Relaxed structures from a DFT study of In on Ga's site at the perfect basal screw dislocation in GaN (P63mc)

They can include metastable forms and reference structures, such as a clean host or a free molecule. Learned potentials proposed many of the starting structures, and made any amorphous part.

The defect in the dipole's cell (Ga287InN288, charge +2), relaxed in r2SCAN:
576
Lattice="16.6421 -15.5336 1.5917 16.5744 15.5336 -1.592 0 0 12.7345" pbc="T T T"
N 23.261 7.472 -0.675
Ga 10.365 8.082 -0.63
N 12.206 7.45 -0.478
Ga 21.424 8.104 -0.513
N 21.432 10.054 -0.495
Ga 12.209 10.668 -0.491
N 21.429 4.874 -0.397
Ga 12.219 5.5 -0.419
N 17.737 7.458 -0.408
Ga 15.898 8.092 -0.401
N 15.899 10.041 -0.405
Ga 17.739 10.68 -0.399
N 15.904 4.864 -0.314
Ga 17.741 5.509 -0.322
N 17.735 12.631 -0.325
Ga 15.897 13.265 -0.302
N 12.203 2.262 -0.183
Ga 21.355 2.923 -0.193
N 17.722 2.273 -0.13
Ga 15.892 2.916 -0.143
N 15.925 -0.318 0.141
Ga 17.755 0.326 0.12
N 21.425 -0.343 0.22
Ga 12.238 0.317 0.184
N 3.864 2.275 0.205
Ga 29.763 2.915 0.19
N 17.768 -2.904 0.328
Ga 15.93 -2.269 0.303
Ga 23.235 0.309 0.328
N 25.98 2.258 0.293
N 12.246 -2.913 0.392
Ga 21.451 -2.286 0.425
N 10.427 -0.321 0.38
Ga 10.412 -2.268 0.536
N 23.296 -2.893 0.631
Ga 7.605 2.903 0.554
N 7.614 4.852 0.608
Ga 26.05 5.489 0.617
N 10.406 -5.49 0.656
Ga 23.308 -4.85 0.657
N 27.012 -5.499 0.937
Ga 6.699 -4.847 0.939
N 9.431 7.442 0.948
Ga 24.203 8.097 0.891
N 6.69 -2.89 0.965
N 24.22 4.849 0.991
Ga 9.442 5.49 0.962
Ga 27.017 -2.268 1.056
Ga 24.186 2.899 1.136
N 20.498 7.464 1.094
Ga 13.135 8.087 1.121
N 13.137 10.036 1.105
Ga 20.503 10.683 1.114
N 28.85 -2.916 1.198
Ga 4.853 -2.27 1.174
N 27.03 -0.319 1.211
N 9.392 2.246 1.241
N 13.146 4.859 1.197
Ga 20.497 5.517 1.195
N 14.974 7.453 1.19
Ga 18.659 8.097 1.178
N 18.663 10.047 1.184
Ga 14.976 10.675 1.188
Ga 6.643 0.349 1.316
N 18.66 4.871 1.278
Ga 14.982 5.504 1.265
N 14.973 12.625 1.274
Ga 18.658 13.268 1.275
N 4.838 -0.318 1.389
Ga 28.847 0.317 1.402
N 20.438 2.267 1.426
Ga 13.136 2.913 1.399
N 32.537 -0.318 1.451
Ga 1.15 0.328 1.477
N 14.966 2.27 1.464
Ga 18.626 2.922 1.452
N 15.015 -13.265 1.72
Ga 18.683 -12.612 1.748
N 18.675 -0.32 1.74
Ga 14.998 0.322 1.716
N 13.173 -0.321 1.791
Ga 20.498 0.33 1.762
N 28.808 2.263 1.758
Ga 4.795 2.926 1.836
N 18.7 -10.662 1.909
Ga 15.021 -10.028 1.916
N 15.008 -2.907 1.91
Ga 18.688 -2.271 1.914
Ga 26.982 2.913 1.913
N 13.186 -10.673 1.98
Ga 20.536 -10.021 1.997
N 15.011 -8.078 1.992
Ga 18.695 -7.44 2.008
N 18.697 -5.49 2.002
Ga 15.011 -4.858 1.996
N 20.526 -2.909 2.02
Ga 13.171 -2.272 1.959
N 24.285 -0.317 2.038
Ga 9.44 0.317 1.964
N 6.593 2.243 2.022
N 20.536 -8.073 2.095
Ga 13.172 -7.445 2.06
N 13.173 -5.495 2.077
Ga 20.537 -4.86 2.077
N 9.464 -8.091 2.229
N 9.463 -2.9 2.168
Ga 24.245 -2.263 2.237
N 26.998 4.852 2.168
Ga 6.664 5.489 2.19
Ga 24.236 -7.449 2.299
N 24.242 -5.493 2.27
Ga 9.472 -4.851 2.26
N 7.636 -5.484 2.511
Ga 26.08 -4.858 2.517
Ga 7.638 -2.256 2.547
N 23.268 7.448 2.5
N 26.07 -2.906 2.608
N 10.388 4.849 2.593
Ga 23.269 5.496 2.595
Ga 10.366 8.083 2.553
N 12.206 7.45 2.705
Ga 21.43 8.096 2.67
N 21.435 10.048 2.688
Ga 12.21 10.669 2.692
N 3.921 -2.898 2.765
Ga 29.778 -2.272 2.815
N 7.685 -0.31 2.758
Ga 26.049 0.319 2.813
N 23.189 2.239 2.814
Ga 10.378 2.908 2.83
N 21.429 4.874 2.783
Ga 12.219 5.5 2.765
N 17.736 7.459 2.777
Ga 15.897 8.092 2.783
N 15.899 10.042 2.778
Ga 17.739 10.681 2.785
N 15.902 4.865 2.871
Ga 17.738 5.511 2.864
N 17.735 12.632 2.858
Ga 15.897 13.266 2.88
N 2.078 -0.315 3.043
N 29.782 -0.321 2.979
Ga 3.902 0.339 3.028
N 12.202 2.262 3
Ga 15.885 2.916 3.045
Ga 21.39 2.924 2.964
Ga 31.609 0.322 3.057
N 17.711 2.272 3.063
N 17.763 -13.259 3.318
Ga 15.934 -12.617 3.326
N 15.922 -0.318 3.326
Ga 17.75 0.326 3.307
N 21.442 -0.323 3.4
Ga 12.237 0.317 3.368
N 3.865 2.275 3.389
Ga 29.745 2.915 3.363
N 15.942 -10.668 3.494
Ga 17.777 -10.024 3.507
N 17.766 -2.904 3.514
Ga 15.928 -2.269 3.488
Ga 23.25 0.344 3.49
N 25.997 2.252 3.505
N 21.466 -10.657 3.589
Ga 12.255 -10.031 3.594
N 17.773 -8.075 3.593
Ga 15.934 -7.442 3.584
N 15.934 -5.491 3.589
Ga 17.773 -4.855 3.586
N 12.245 -2.914 3.576
Ga 21.459 -2.275 3.609
N 10.427 -0.321 3.563
N 12.241 -8.081 3.657
Ga 21.466 -7.444 3.701
N 21.47 -5.491 3.684
Ga 12.244 -4.865 3.674
Ga 10.412 -2.268 3.72
Ga 7.605 2.903 3.738
Ga 10.399 -7.45 3.808
N 10.405 -5.496 3.837
Ga 23.308 -4.852 3.841
N 23.297 -2.897 3.818
N 7.614 4.852 3.792
Ga 26.052 5.494 3.805
N 23.304 -8.091 3.87
N 27.012 -5.499 4.12
Ga 6.699 -4.845 4.124
N 6.69 -2.889 4.149
Ga 9.442 5.489 4.146
N 9.432 7.441 4.131
Ga 24.202 8.089 4.07
Ga 27.02 -2.269 4.239
N 24.225 4.856 4.173
Ga 24.213 2.908 4.259
N 20.5 7.462 4.276
Ga 13.135 8.087 4.304
N 13.138 10.035 4.288
Ga 20.504 10.681 4.296
N 28.853 -2.916 4.381
Ga 4.852 -2.27 4.358
N 27.036 -0.322 4.392
N 9.392 2.247 4.425
N 13.145 4.859 4.38
Ga 14.98 5.505 4.449
Ga 20.5 5.514 4.377
N 14.974 7.454 4.374
Ga 18.661 8.097 4.361
N 18.663 10.046 4.368
Ga 14.976 10.675 4.371
Ga 6.643 0.349 4.5
N 18.663 4.871 4.46
N 14.976 12.625 4.457
Ga 18.658 13.268 4.458
N 4.837 -0.318 4.572
N 32.538 -0.317 4.631
Ga 28.85 0.317 4.585
N 14.961 2.27 4.65
N 20.461 2.272 4.59
Ga 13.133 2.914 4.583
Ga 18.64 2.922 4.628
Ga 1.151 0.328 4.658
N 15.003 -13.262 4.897
Ga 18.684 -12.611 4.931
N 18.682 -0.317 4.922
Ga 14.995 0.321 4.9
Ga 20.506 0.337 4.943
N 28.817 2.263 4.943
N 13.171 -0.321 4.975
Ga 4.795 2.926 5.02
N 18.701 -10.661 5.092
Ga 15.018 -10.029 5.098
N 15.007 -2.907 5.094
Ga 13.169 -2.273 5.143
Ga 18.691 -2.268 5.097
Ga 9.44 0.317 5.148
Ga 26.993 2.912 5.102
N 13.182 -10.673 5.161
Ga 20.537 -10.021 5.18
N 15.01 -8.078 5.175
Ga 13.17 -7.445 5.242
Ga 18.696 -7.439 5.192
N 18.699 -5.488 5.185
Ga 15.01 -4.859 5.179
N 20.529 -2.903 5.201
N 24.293 -0.312 5.212
N 6.593 2.243 5.206
N 20.536 -8.073 5.278
N 13.172 -5.495 5.26
Ga 20.539 -4.856 5.259
N 9.466 -8.088 5.414
Ga 9.471 -4.855 5.442
N 9.463 -2.902 5.351
Ga 24.247 -2.258 5.419
N 27.001 4.853 5.354
Ga 6.664 5.489 5.374
Ga 24.236 -7.451 5.483
N 24.244 -5.496 5.453
N 7.635 -5.489 5.692
Ga 26.08 -4.859 5.699
Ga 7.638 -2.255 5.73
N 23.269 7.447 5.682
Ga 10.366 8.081 5.736
N 26.072 -2.907 5.79
N 10.388 4.849 5.777
Ga 23.273 5.494 5.775
N 3.921 -2.9 5.949
N 7.686 -0.309 5.942
N 23.202 2.245 5.947
Ga 12.219 5.5 5.949
N 12.206 7.449 5.889
Ga 21.431 8.094 5.853
N 21.436 10.047 5.872
Ga 12.212 10.666 5.875
Ga 29.782 -2.273 5.998
Ga 26.056 0.319 5.992
Ga 10.377 2.908 6.015
N 21.431 4.876 5.966
Ga 17.739 5.51 6.046
N 17.737 7.459 5.959
Ga 15.898 8.092 5.966
N 15.899 10.042 5.962
Ga 17.739 10.68 5.968
N 17.735 12.631 6.042
Ga 21.402 2.926 6.135
N 15.903 4.865 6.054
Ga 15.897 13.265 6.064
N 2.077 -0.315 6.226
N 29.79 -0.323 6.159
Ga 3.901 0.339 6.212
Ga 31.615 0.322 6.239
N 12.202 2.262 6.185
N 17.715 2.273 6.238
Ga 15.888 2.916 6.225
N 17.763 -13.259 6.498
Ga 15.933 -12.616 6.503
N 15.923 -0.318 6.508
Ga 17.752 0.327 6.487
Ga 29.762 2.918 6.539
N 21.449 -0.32 6.581
Ga 12.237 0.317 6.552
N 3.864 2.275 6.572
N 15.942 -10.667 6.675
Ga 17.777 -10.024 6.689
N 17.767 -2.903 6.695
Ga 15.929 -2.269 6.671
N 10.426 -0.321 6.747
Ga 23.255 0.355 6.66
N 26.009 2.249 6.689
N 21.466 -10.657 6.773
Ga 12.257 -10.029 6.777
N 12.242 -8.079 6.841
N 17.773 -8.075 6.776
Ga 15.934 -7.441 6.766
N 15.934 -5.491 6.772
Ga 17.773 -4.855 6.768
N 12.245 -2.914 6.76
Ga 21.463 -2.273 6.791
Ga 21.466 -7.444 6.884
N 21.471 -5.492 6.866
Ga 12.244 -4.864 6.858
Ga 10.411 -2.268 6.903
Ga 7.605 2.903 6.921
Ga 10.4 -7.447 6.992
N 10.405 -5.494 7.021
Ga 23.308 -4.853 7.023
N 23.299 -2.899 6.998
N 7.614 4.852 6.976
Ga 26.054 5.496 6.989
N 23.304 -8.091 7.054
Ga 24.203 8.095 7.249
N 27.014 -5.501 7.303
Ga 6.699 -4.845 7.305
N 6.69 -2.889 7.332
Ga 9.442 5.49 7.33
N 9.432 7.442 7.315
Ga 27.026 -2.274 7.419
Ga 24.22 2.903 7.413
N 24.226 4.855 7.355
Ga 4.852 -2.27 7.54
N 20.5 7.462 7.459
Ga 13.135 8.085 7.488
Ga 18.661 8.096 7.544
N 13.138 10.034 7.473
Ga 20.503 10.682 7.479
N 28.858 -2.92 7.564
N 27.053 -0.33 7.566
N 9.392 2.246 7.609
N 13.146 4.859 7.564
N 18.663 4.872 7.643
Ga 14.982 5.504 7.633
Ga 20.501 5.513 7.559
N 14.975 7.453 7.558
N 18.663 10.046 7.551
Ga 14.977 10.674 7.555
N 14.976 12.625 7.641
Ga 18.658 13.268 7.642
Ga 6.642 0.349 7.684
N 4.837 -0.318 7.756
N 32.538 -0.318 7.816
Ga 1.15 0.328 7.843
Ga 28.863 0.318 7.764
N 14.966 2.27 7.833
N 20.454 2.273 7.758
Ga 13.136 2.913 7.767
Ga 18.638 2.923 7.805
N 15.015 -13.263 8.078
Ga 18.683 -12.611 8.113
N 18.681 -0.318 8.102
Ga 14.998 0.322 8.084
Ga 20.504 0.339 8.119
N 28.846 2.263 8.115
N 13.173 -0.32 8.158
Ga 4.794 2.926 8.204
N 13.187 -10.67 8.343
N 18.7 -10.661 8.275
Ga 15.021 -10.027 8.281
N 15.008 -2.907 8.278
Ga 13.171 -2.272 8.326
Ga 18.692 -2.269 8.279
Ga 9.44 0.317 8.332
Ga 27.025 2.912 8.267
Ga 20.536 -10.022 8.363
N 15.012 -8.077 8.358
Ga 13.172 -7.444 8.425
Ga 18.696 -7.44 8.375
N 13.173 -5.494 8.443
N 18.698 -5.489 8.368
Ga 15.011 -4.858 8.363
Ga 20.538 -4.859 8.441
N 20.529 -2.906 8.38
N 24.319 -0.331 8.383
N 6.592 2.243 8.389
N 20.536 -8.073 8.461
N 9.463 -2.899 8.534
N 27.006 4.857 8.534
N 9.467 -8.085 8.599
N 24.244 -5.495 8.637
Ga 9.472 -4.851 8.625
Ga 24.256 -2.271 8.597
Ga 6.663 5.489 8.558
Ga 24.236 -7.45 8.667
N 7.636 -5.484 8.874
Ga 26.083 -4.863 8.883
Ga 7.638 -2.256 8.914
Ga 23.27 5.513 8.949
N 23.266 7.464 8.859
Ga 10.366 8.081 8.921
N 26.079 -2.913 8.973
N 10.388 4.849 8.961
Ga 21.429 8.099 9.035
N 3.921 -2.899 9.132
N 7.685 -0.309 9.126
N 23.169 2.188 9.051
N 21.434 4.874 9.148
Ga 12.219 5.5 9.133
N 12.206 7.449 9.073
N 17.737 7.458 9.143
N 15.899 10.041 9.146
N 21.434 10.051 9.056
Ga 12.212 10.665 9.06
Ga 29.781 -2.275 9.183
Ga 26.087 0.303 9.166
Ga 10.378 2.908 9.198
N 15.905 4.864 9.238
Ga 17.741 5.509 9.23
Ga 15.898 8.091 9.15
Ga 17.739 10.68 9.152
N 17.735 12.631 9.226
Ga 15.897 13.265 9.249
N 29.787 -0.324 9.347
Ga 21.401 2.922 9.302
N 2.077 -0.315 9.411
Ga 3.901 0.339 9.396
Ga 31.613 0.321 9.425
N 12.203 2.262 9.368
N 17.723 2.273 9.422
Ga 15.893 2.916 9.41
N 17.764 -13.259 9.683
Ga 15.935 -12.617 9.688
N 15.926 -0.317 9.692
Ga 12.237 0.317 9.736
Ga 17.756 0.326 9.671
Ga 29.763 2.913 9.726
N 21.436 -0.332 9.758
Ga 23.242 0.317 9.796
N 26.134 2.2 9.836
N 3.863 2.275 9.756
N 15.942 -10.668 9.86
Ga 17.777 -10.025 9.873
N 12.246 -2.912 9.943
N 17.768 -2.903 9.878
Ga 15.93 -2.269 9.854
N 10.427 -0.321 9.931
N 21.465 -10.657 9.957
Ga 12.261 -10.028 9.959
N 12.245 -8.077 10.024
N 17.773 -8.075 9.959
Ga 15.934 -7.441 9.95
N 15.935 -5.49 9.956
N 21.471 -5.491 10.049
Ga 12.246 -4.861 10.041
Ga 17.773 -4.855 9.952
Ga 21.458 -2.282 9.973
Ga 21.466 -7.444 10.068
Ga 10.412 -2.268 10.087
Ga 7.605 2.903 10.105
N 23.304 -8.091 10.237
Ga 10.405 -7.439 10.173
N 10.407 -5.488 10.203
Ga 23.309 -4.852 10.208
N 23.3 -2.895 10.181
N 7.614 4.852 10.159
Ga 26.067 5.521 10.168
Ga 24.203 8.087 10.436
N 27.013 -5.5 10.49
Ga 6.7 -4.847 10.49
N 6.69 -2.89 10.516
N 24.226 4.979 10.541
Ga 9.442 5.489 10.513
N 9.431 7.441 10.499
Ga 27.023 -2.281 10.61
N 20.502 7.461 10.643
N 28.857 -2.921 10.75
Ga 4.853 -2.27 10.724
In 24.25 2.856 10.749
N 13.147 4.859 10.748
Ga 20.504 5.512 10.742
N 14.974 7.453 10.742
Ga 13.135 8.086 10.673
Ga 18.662 8.095 10.728
N 13.137 10.035 10.658
N 18.663 10.046 10.735
Ga 14.976 10.674 10.739
Ga 20.502 10.684 10.663
N 27.042 -0.341 10.77
N 9.392 2.246 10.792
N 18.666 4.869 10.827
Ga 14.982 5.504 10.816
N 14.975 12.624 10.826
Ga 18.658 13.268 10.826
N 4.837 -0.318 10.939
Ga 6.642 0.349 10.867
N 32.537 -0.318 11.002
Ga 1.15 0.328 11.027
Ga 28.854 0.308 10.955
N 14.967 2.27 11.015
N 20.478 2.272 10.952
Ga 13.136 2.913 10.95
Ga 18.649 2.919 10.99
N 15.016 -13.264 11.265
Ga 18.683 -12.612 11.298
N 13.174 -0.32 11.342
N 18.685 -0.317 11.287
Ga 14.999 0.322 11.267
Ga 20.513 0.332 11.31
N 28.855 2.254 11.318
Ga 4.794 2.926 11.387
N 13.187 -10.674 11.528
N 18.7 -10.661 11.459
Ga 15.021 -10.029 11.466
Ga 20.536 -10.021 11.547
N 15.011 -8.078 11.542
Ga 15.011 -4.858 11.547
N 15.009 -2.907 11.461
Ga 13.171 -2.271 11.51
Ga 18.691 -2.269 11.463
Ga 9.44 0.317 11.515
Ga 27.051 2.905 11.464
N 20.536 -8.073 11.645
Ga 13.172 -7.443 11.61
Ga 18.695 -7.441 11.559
N 13.173 -5.494 11.628
N 18.697 -5.491 11.552
Ga 20.537 -4.862 11.625
N 20.527 -2.911 11.564
N 24.279 -0.298 11.584
N 6.592 2.243 11.573
N 9.463 -2.901 11.719
N 27.006 4.847 11.715
Ga 6.663 5.489 11.741
N 9.477 -8.066 11.78
N 24.242 -5.495 11.821
Ga 9.472 -4.855 11.81
Ga 24.244 -2.254 11.782
Ga 24.235 -7.45 11.851
N 7.635 -5.488 12.06
Ga 26.078 -4.86 12.068
Ga 7.638 -2.256 12.098
N 10.388 4.849 12.144
N 26.067 -2.907 12.16
Ga 23.262 5.528 12.155
N 3.921 -2.898 12.316
N 7.686 -0.31 12.309
Ga 29.78 -2.276 12.368
Ga 26.05 0.313 12.359
Ga 10.378 2.908 12.382
N 29.785 -0.326 12.535
N 23.112 2.187 12.494
N 2.077 -0.315 12.594
Ga 3.901 0.339 12.579
Ga 31.611 0.32 12.611
N 17.763 -13.259 12.868
Ga 15.934 -12.618 12.875
N 15.942 -10.669 13.045
N 21.465 -10.657 13.141
Ga 12.263 -10.029 13.145
Ga 17.777 -10.025 13.057
N 17.773 -8.076 13.144
Ga 15.934 -7.442 13.134
N 15.934 -5.491 13.14
Ga 17.773 -4.856 13.136
N 12.244 -8.08 13.209
N 21.47 -5.491 13.234
Ga 12.246 -4.862 13.226
Ga 21.466 -7.444 13.252
N 23.304 -8.091 13.421
Ga 10.404 -7.441 13.363
